DFT results

the gas-phase dissociation GaHI → GaI + H | r²SCAN-D4//ωB97X-D3(BJ) (remark: not checked against measurements) | BDE(0 K): 1.21 eV
the gas-phase dissociation VO(NH2)3 → V(NH2)3 + O | CCSD(T)//ωB97X-D3(BJ) (remark: not checked against measurements; some of this molecule's thresholds have a large triples correction) | BDE(0 K): 6.72 eV